First-principles data

Li12Cl9IBr2 (C2/m) by GGA-PBE => average distance from Br to its 6 nearest neighbors 2.712 Å, average distance from I to its 6 nearest neighbors 2.840 Å
SnPbPBr (P2/m) by GGA-PBEsol => average distance from Br to its 6 nearest neighbors 3.226 Å